[HISS] La2OS2, slab model of the (010) surface, slab thickness of about 8 Å, indexed in the ordered cell, S atoms nearest the surface replaced with Se: E_vac − E_CBM = 2.72 eV
[GW (G₀W₀@PBE)] beta-Y2Si2O7 in C2/m: theoretical maximum bandgap in the neighbourhood of the Fermi energy = 6.820 eV, theoretical HOMO-LUMO energy gap ΔEHL = 6.820 eV
[PBEsol] Pt6AuSn in P4/mmm, neutral Au-on-Sn antisite, 32-atom cell: density of states within about 0.4 eV of the Fermi energy = 0.904 states/eV per atom
[HSE06] Sn6Se3S2 in C2/m (remark: doubtful: it includes the strain energy of another functional's geometry): formation energy from the elements = -0.25 eV per atom
[PBEsol] La3Al5SnO14 in P321: formation energy from the elements = -3.11 eV per atom
[HSE06] PtPd2Ge4 in R-3m, (11-20) surface plane, d_slab = 7.9 Å: theoretical energy band gap = 0.00 eV
[PBEsol] silver selenogallate in C2/m: a = 6.533 angstrom, b-axis length = 3.765 angstrom, c lattice constant = 6.745 angstrom, D_calc = 7.101 g/cm^3, mean nearest-neighbor separation = 2.663 angstrom, mean bond length at the Ga site for 6-fold coordination = 2.629 angstrom; vs expt.: AgGaSe2 (I-42d): density = 5.71 g/cm³ (single crystal)
[r2SCAN] ordered Hf0.5Ti1.5CN in P4/mmm, Ru_Ti defect (next to 4 C and 2 N), 1-in-12 replacement: substitutional energy = 4.03 eV
[HISS] Cu2Sn in P4/nmm (remark: doubtful): density of states within about 0.4 eV of the Fermi energy = 0.248 states/eV per atom
[HSE06] Ta3Ru4Cu in Pmmm: density of states within about 0.4 eV of the Fermi energy = 0.226 states/eV per atom
[PBEsol] NiAgZn4, slab model of the (100) surface, thickness ≈ 13 Å, indexed as {001} in the underlying tetragonal cell: WF = 3.84 eV
[r2SCAN] IrPt11Ag4 in Ama2, dopants far apart: density of states within about 0.4 eV of the Fermi energy = 0.803 states/eV per atom, defect–defect interaction energy (negative if attractive) = -0.002 eV
[PET-OMAD-S (machine-learned potential)] La2Ir4ZnGe3 in P-4m2, neutral V_La defect, 30-atom supercell, referenced to the pure elements: E_f = 4.25 eV
[PBE0] hexagonal perovskite Ba5Ta4O15, Ir_Ta defect (3-fold site), 1-in-4 replacement: total spin moment ms of the cell = 2 μ_B, largest local spin magnetic moment μ_spin = 1.061 μ_B
[PBEsol] TaPtIn in F-43m: me* = 0.20 mₑ
[PBEsol] Al2MnWO8 in Cmmm: directional harmonic mean hole mass ⟨1/mh*⟩⁻¹ = 1.793 mₑ, Hill shear modulus = 121.7 GPa, E_VRH = 307.4 GPa, largest local spin magnetic moment μ_spin = 2.450 μ_B, Poisson's ratio (Hill) = 0.263, isotropic aggregate VP = 7.898 km s⁻¹
[r2SCAN] Mg8Rh3Au in C2/m: D_calc = 5.595 g/cm^3, mean nearest-neighbor separation = 2.665 angstrom, a = 9.016 angstrom, b-axis length = 9.011 angstrom, c lattice constant = 5.588 angstrom, conventional-cell β = 113.7 degrees
[HSE06] MgMnBi2S4Cl2 in C2/m, (010) surface plane, d_slab = 7.7 Å (remark: not the ground state): mean nearest-neighbor separation = 2.470 angstrom, geometric slab thickness excluding atomic radii = 6.323 angstrom, minimum atomic pair distance r_min = 2.336 angstrom
[r2SCAN] Ta2Mo3 in I4/mmm, Re_Mo defect (14-fold site), 1-in-15 replacement: a = 3.195 angstrom, c lattice constant = 16.07 angstrom, average distance from the dopant site to its 14 nearest neighbors = 2.945 angstrom, change in cell volume per atom = -0.235 %
[v2-sregTM] PtGaGe in F-43m, (110) surface plane, d_slab = 6.3 Å (remark: doubtful): WF = 4.69 eV
[HSE06] perovskite gadolinium scandium oxide, Rh_Gd defect, 1-in-8 replacement: theoretical maximum bandgap in the neighbourhood of the Fermi energy = 3.571 eV, theoretical HOMO-LUMO energy gap ΔEHL = 3.571 eV, total spin moment ms of the cell = 49 μ_B, largest local spin magnetic moment μ_spin = 6.861 μ_B
[HSE06] hafnium(IV) sulfide in Fd-3m, (001) surface plane, d_slab = 10.2 Å: E_vac − E_CBM = 4.82 eV
[AM05] TiNbMo2 in P4/mmm, Pb_Mo defect, 1-in-16 replacement: density of states within about 0.4 eV of the Fermi energy = 1.063 states/eV per atom
[PBEsol] double perovskite Cs2AgAuCl6 in I4/mmm, I_Cl defect (next to 1 Ag), 1-in-24 replacement: substitutional energy = 0.64 eV